Calculated properties

* Au$_{3}$Cu$_{2}$Ge (space group P4/mmm), (110) face, 4.4 Å thick film: DFT-HSE06 workfunction 4.66 eV
* MoNbAs$_{3}$ (space group C2/m), neutral Mo antisite on the Nb site, relative to the pure elements, supercell of 30 atoms: DFT-HSE06 (remark: doubtful: it includes the strain energy of another functional's geometry) E$_{f}$ 0.63 eV